Simulation summary

Calculations on Mg2BaAs2 (I4/mmm) (fixed BaMg2P2 cell) with revTPSS yield a theoretical smallest direct gap of 0.970 eV.

With revM06, we obtain for AlGaSe3 (R3c) (fixed GaAlS3 cell) a theoretical smallest direct gap of 3.759 eV.